Calculations on Ra2TeH2 (I4/mmm, tetragonal) with vdW-DF2 yield a cell volume per atom of 31.6 Å3/atom.